When NaGaSTe (Cc) (on the lattice of AgGaSTe) is calculated with GGA-PBEsol, the average nearest-neighbor distance is 2.447 Å and the ⟨d⟩ from the Na site to its 4 NNs is 2.895 Å.

When Se3 Sn2 Sr1 (P-3m1) is calculated with GGA-PBEsol, the ρ<sub>calc</sub> is 5.574 g/cm^3, the average nearest-neighbor distance is 3.021 Å, the unit-cell parameter a is 4.284 Å, the length of lattice vector c is 10.53 Å and the ⟨d⟩ from the Sr site to its 6 NNs is 3.076 Å.

When Al3 Co1 Nb3 Si2 (P-62m) is calculated with GGA-PBEsol, the formation energy from the elements is -0.5 eV/atom.

When Ba5SrO2Se4 (C2/m) is calculated with BEEF-vdW, the calculated energy band gap is 2.1 eV.